Simulation summary

Compound; System; Method; Remark; Result
GaP (gallium monophosphide); As atom occupying a Ga lattice site (As_Ga), -1 charge state, S = 1/2, near-C3v symmetry; r2SCAN on HSE06 geometries; -; "net spin on all the As atoms 0.30 electrons; net spin on all the Ga atoms 0.13 electrons; net spin on all the P atoms 0.57 electrons"
GaAs (gallium monoarsenide); As–Te complex (As_Ga–Te_As), 0 charge state, S = 1/2, near-C3v symmetry; r2SCAN on HSE06 geometries; -; "net spin on all the As atoms 0.81 electrons; net spin on all the Ga atoms 0.17 electrons; net spin on all the Te atoms 0.02 electrons"
GaN (gallium mononitride); As–F complex (As_N–F_N), q = +1, S = 1/2, approximately C1 symmetry; DFT-HSE06; this charge is never the stable one; "net spin on all the As atoms 0.03 electrons; net spin on all the F atoms 0.10 electrons; net spin on all the Ga atoms 0.55 electrons; net spin on all the N atoms 0.33 electrons"
diamond (carbon); As–Be complex (As_C–Be_C), 0 charge state, S = 1/2, near-C3v symmetry; PBEsol on HSE06 geometries; -; "net spin on all the As atoms 0.20 electrons; net spin on all the Be atoms 0.12 electrons; net spin on all the C atoms 0.67 electrons"